B3LYP-D4/C-PCM gives the first transition state in the aqueous cleavage of the Ge-Ge bond of GeH2F-GeH3 (a cluster model of germanium) by water (3 further explicit waters, in pure water, associative path; at this point: Ge-O forms and 2 H transfers) a length of the Ge–Ge bond to the leaving group of 2.434 angstrom, an imag. freq. (abs. value) of 178 cm^-1, a Ge-O distance (forming bond) of 2.084 angstrom and an angle between the forming bond and the leaving-group bond of 91 deg. B3LYP-D4/C-PCM predicts that the first intermediate in the aqueous cleavage of the Ge-Ge bond of Ge(GeH3)2(OH)-GeH3 (a cluster model of germanium) by OH⁻ (3 further explicit waters, etchant at 1 mol/L, associative path; at this point: adduct) has a length of the Ge–Ge bond to the leaving group of 2.441 angstrom. B3LYP-D4/C-PCM gives the first transition state in the aqueous cleavage of the Ge-Ge bond of Ge(GeH3)(OH)2-GeH3 (a cluster model of germanium) by NH3 (3 further explicit waters, etchant at 1 mol/L, direct path with no adduct; at this point: Ge-N forms and Ge-Ge breaks) a length of the Ge–Ge bond to the leaving group of 3.541 angstrom, an imag. freq. (abs. value) of 47 cm^-1, a Ge-N distance (forming bond) of 1.990 angstrom and an angle between the forming bond and the leaving-group bond of 164 deg. B3LYP-D4/C-PCM predicts that the transition state in the aqueous oxidation of the Ge-Ge bond of Ge(GeH3)2F-GeH3 (a cluster model of germanium) by peracetic acid (3 further explicit waters, etchant at 1 mol/L, one-step oxidation; at this point: 3 Ge-O bonds form, Ge-Ge breaks, O-O breaks and H transfer) has a length of the Ge–Ge bond to the leaving group of 2.575 angstrom and an imag. freq. (abs. value) of 509 cm^-1.